DFT results

r²SCAN predicts that NbVB4 (#191) has a G of 234 GPa and a Young's modulus (Y) of 555 GPa.
r2SCAN+rVV10 predicts that the (01-12) face of Na7Cd2 (#164) (remark: perhaps lowered by a distortion) has a surface energy per unit area of 0.32 J m⁻².